Simulation summary

MgSrBaAs2 (Cmc21)
functional: LDA
V/N: 29 Å³ per atom